DFT results

Within r2SCAN meta-GGA, Na$_{6}$O(PO$_{4}$)I (F-43m, cubic) is found to have a nearest neighbours (P–O) of 1.56 Å, a nearest neighbours (Na–O) of 2.23 Å and a nearest neighbours (Na–I) of 3.35 Å.
Within r²SCAN+U, LiV$_{6}$O$_{13}$ (C2/m, monoclinic) is found to have a nearest neighbours (V–O) of 1.63 Å and a nearest neighbours (Li–O) of 1.95 Å.
Within r2SCAN meta-GGA, VPt (Pmma, orthorhombic) is found to have a nearest neighbours (Pt–Pt) of 2.70 Å, a nearest neighbours (V–Pt) of 2.70 Å and a nearest neighbours (V–V) of 2.70 Å.
Ba$_{12}$IrAu$_{6}$ (R-3, rhombohedral) was studied in r2SCAN meta-GGA, where its nearest neighbours (Ba–Ir) equals 3.02 Å and its nearest neighbours (Ba–Au) equals 3.20 Å.
Within r2SCAN meta-GGA, EuRu$_{4}$B$_{4}$ (I4$_{1}$/acd, tetragonal) is found to have a nearest neighbours (B–B) of 1.81 Å, a nearest neighbours (Ru–B) of 2.13 Å and a nearest neighbours (Eu–Ru) of 2.93 Å.
Within r²SCAN+rVV10, KNaLiI$_{3}$ (P2$_{1}$/m, monoclinic) is found to have a nearest neighbours (Li–I) of 2.68 Å, a nearest neighbours (Na–I) of 3.13 Å and a nearest neighbours (K–I) of 3.45 Å.
BaRh$_{2}$Sn (P6$_{3}$/mmc, hexagonal) was studied in r2SCAN meta-GGA, where its nearest neighbours (Rh–Sn) equals 2.66 Å and its nearest neighbours (Ba–Rh) equals 3.16 Å.
Within r2SCAN meta-GGA, Sm$_{2}$Pt$_{6}$P$_{3}$ (I4$_{1}$/amd, tetragonal) is found to have a nearest neighbours (Pt–P) of 2.33 Å and a nearest neighbours (Sm–P) of 3.05 Å.
CrNi$_{2}$Ru (Pmmn, orthorhombic) was studied in r2SCAN meta-GGA, where its nearest neighbours (Ni–Ni) equals 2.49 Å, its nearest neighbours (Cr–Ni) equals 2.54 Å and its nearest neighbours (Cr–Ru) equals 2.54 Å.
Ta3PoI7 (P3m1) was studied in r²SCAN+rVV10, where its nearest neighbours (Ta–I) equals 2.74 Å and its nearest neighbours (Ta–Po) equals 2.80 Å.
Within r2SCAN meta-GGA, LaSc3Pt2 (Pmc21) is found to have a nearest neighbours (Sc–Pt) of 2.63 Å and a nearest neighbours (La–Pt) of 2.95 Å.
Ca5GaAl2 (I4/mcm) was studied in r2SCAN meta-GGA, where its nearest neighbours (Al–Al) equals 2.53 Å, its nearest neighbours (Ca–Al) equals 3.23 Å and its nearest neighbours (Ca–Ga) equals 3.36 Å.